{"compound": "warwickite MgGaO(BO3)", "method": "r2SCAN", "CBM effective mass [m_0]": 0.43}
{"compound": "Rb3CuHg2F9", "space_group": "#12", "method": "r2SCAN", "enthalpy of formation [eV per atom]": -2.23}